crystal	space group	method	result
WTiO5	P4/n, #85	r2SCAN+U	magnetic moment 0.00 Bohr magnetons per atom
SnIn3Pt2	Pn-3m, #224	r2SCAN	magnetic moment 0.00 Bohr magnetons per atom
TaS2Br2	Fddd, #70	r2SCAN	average volume per atom 24.8 Å^3/atom
BiMgK (10-12)	P63/mmc, #194	r2SCAN	surface energy 0.25 J/m²